First-principles data

When GaYN2 (P-4m2) ([001] axis strained uniaxially by +1.5%) is calculated with GGA-PBE, the cell parameter a is 3.480 Å, the c-axis lattice parameter is 4.955 Å, the mass density is 5.165 g/cm3, the nearest-neighbor distance averaged over all atoms is 2.093 Å, the minimum first-shell coordination distance d_min of Ga is 2.045 Å and the maximum first-shell bond length around gallium is 2.045 Å.

We ran GGA-PBE on ordered ZnGa0.5Al1.5O4 (Cm) ([001] axis strained uniaxially by -2%) and found that its maximum first-shell bond length around gallium is 2.081 Å and its average transverse strain is 0.731 %.

We ran PET-OMat-S (machine-learned potential) on ordered Hf0.5Ti0.5Si2 (Amm2) and found that its isotropic shear modulus μ (Hill approximation) is 88.23 GPa and its Young's modulus E in the Hill approximation is 215.1 GPa.

We ran PET-OMat-S (machine-learned potential) on Ru2CoNiSi8 (P4mm) (at 3 GPa) and found that its volume is 14 Å³ per atom.